First-principles data

[r2SCAN] V2Al3 (P4/m), (100) surface, 9.0 Å film: density of states within about 0.2 eV of the Fermi level = 0.699 states/eV per atom
[r2SCAN] In4AsSb3 (C2/m), (010) surface, 10.4 Å film: density of states within about 0.2 eV of the Fermi level = 0.436 states/eV per atom
[PBEsol] AuCu3-type YbSn3(111) surface, 10.7-Å-thick slab: density of states within about 0.2 eV of the Fermi level = 0.412 states/eV per atom
[PBEsol] TiRuSi(010) surface (#62), 5.9-Å-thick slab: density of states within about 0.2 eV of the Fermi level = 0.754 states/eV per atom
[PBEsol] Ti4RuCoCu2(110) surface (#99), 10.8-Å-thick slab: density of states within about 0.2 eV of the Fermi level = 0.913 states/eV per atom, spin polarisation near the Fermi level = -2.63 %, largest spin moment on one atom = 0.902 μB
[r2SCAN+rVV10] BaZnIn3(100) surface (#107), 7.1-Å-thick slab (remark: doubtful): density of states within about 0.2 eV of the Fermi level = 0.645 states/eV per atom
[r2SCAN+D3(BJ)] TaS5 (#11), 2D form, 1-layer slab: density of states within about 0.2 eV of the Fermi level = 0.258 states/eV per atom
[r2SCAN+rVV10] YZnNiGe2 (I-4m2), (100) surface, 8.0 Å film: density of states within about 0.2 eV of the Fermi level = 0.498 states/eV per atom
[BLYP] Ti3V2C5, film with its surfaces parallel to the (010) planes, roughly 8 Å in thickness, outermost Ti sites occupied by Cr: density of states within about 0.2 eV of the Fermi level = 0.607 states/eV per atom, spin polarisation near the Fermi level = 3.88 %
[rVV10] Ta2Te3 (#12), 2D form, layer count 2: density of states within about 0.2 eV of the Fermi level = 0.472 states/eV per atom
[PBEsol] Ti6Sn2O (P-3m1), (0001) surface, 4.7 Å film: density of states within about 0.2 eV of the Fermi level = 1.378 states/eV per atom
[r2SCAN] MgNbCo2(110) surface (#123), 4.3-Å-thick slab: density of states within about 0.2 eV of the Fermi level = 0.734 states/eV per atom, spin polarisation near the Fermi level = -6.80 %, largest spin moment on one atom = 0.939 μB
[v2-sregTM] θ-CuGa2 (#123): density of states within about 0.2 eV of the Fermi level = 0.250 states/eV per atom, mean Fermi velocity = 11.24 10⁵ m/s
[vdW-DF-C09] ordered ScTa0.5Nb0.5Ge(001) surface (#115), 22.1-Å-thick slab: density of states within about 0.2 eV of the Fermi level = 0.890 states/eV per atom
[LDA] Sc2Zn3Al(10-10) surface (#194), 13.6-Å-thick slab: density of states within about 0.2 eV of the Fermi level = 0.972 states/eV per atom
[LDA] SrMgZn2Ge2, film with its surfaces parallel to the (11-20) planes, approximately 9 Å thick, indexed in the ordered unit cell, with In on the outermost Zn sites (remark: doubtful): density of states within about 0.2 eV of the Fermi level = 0.443 states/eV per atom
[PBEsol] Ag2PdSn(11-20) surface (#187), 9.0-Å-thick slab: density of states within about 0.2 eV of the Fermi level = 0.541 states/eV per atom
[HSE06] Y3Au2Ag3(10-10) surface (#189), 12.8-Å-thick slab: density of states within about 0.2 eV of the Fermi level = 0.628 states/eV per atom
[rVV10] MoVSeTe3 (#12), 2D form, layer count 2: density of states within about 0.2 eV of the Fermi level = 0.698 states/eV per atom
[PBEsol] TaMoFe4 (P-3m1), (10-10) surface, 12.1 Å film (remark: doubtful): density of states within about 0.2 eV of the Fermi level = 1.325 states/eV per atom, spin polarisation near the Fermi level = -6.10 %, largest spin moment on one atom = 2.276 μB
[MS-B86bl] Pd2In(010) surface (#62), 4.2-Å-thick slab (remark: doubtful: the cells may differ in a second way, such as a distortion that only some of them made, so their differences needn't come from the stated change): density of states within about 0.2 eV of the Fermi level = 0.486 states/eV per atom
[PBEsol] NdCoSb2(100) surface (#129), 4.3-Å-thick slab: density of states within about 0.2 eV of the Fermi level = 1.698 states/eV per atom, largest spin moment on one atom = 3.046 μB
[HSE12] HfTi5In6(001) surface (#71), 6.3-Å-thick slab: density of states within about 0.2 eV of the Fermi level = 0.775 states/eV per atom
[r2SCAN] Hf2WIrO8(010) surface (#35), 10.2-Å-thick slab: density of states within about 0.2 eV of the Fermi level = 0.183 states/eV per atom
[PBEsol] Ca2N2S (C2/c), (010) surface, 5.8 Å film: density of states within about 0.2 eV of the Fermi level = 0.523 states/eV per atom
[PBEsol] CaIrSn, film with its surfaces parallel to the (100) planes, approximately 11 Å thick, indexed in the ordered unit cell, with Mg on the outermost Ca sites: density of states within about 0.2 eV of the Fermi level = 0.639 states/eV per atom
[HSE06] Zr2Ni2Ag(100) surface (#127), 10.5-Å-thick slab: density of states within about 0.2 eV of the Fermi level = 0.502 states/eV per atom
[PBEsol] VMo8 (#139): density of states within about 0.2 eV of the Fermi level = 0.554 states/eV per atom, shear modulus (Hill average) = 124.1 GPa, Young's modulus (Hill average) = 323.2 GPa, elastic constant C11 = 491.1 GPa, elastic constant C12 = 168.5 GPa, elastic constant C13 = 160.9 GPa
[vdW-DF3-opt1] HfIrIn(10-10) surface (#189), 22.1-Å-thick slab: density of states within about 0.2 eV of the Fermi level = 0.535 states/eV per atom
[HSE06+D3(BJ)] TaPt2S3Se3 (#8), 2D form, layer count 2: density of states within about 0.2 eV of the Fermi level = 0.324 states/eV per atom
[HSE06] HgSb2(110) surface (#141), 6.2-Å-thick slab (remark: doubtful): density of states within about 0.2 eV of the Fermi level = 0.435 states/eV per atom
[PBEsol] CaYS2 (P4/mmm), (110) surface, 11.0 Å film: density of states within about 0.2 eV of the Fermi level = 0.281 states/eV per atom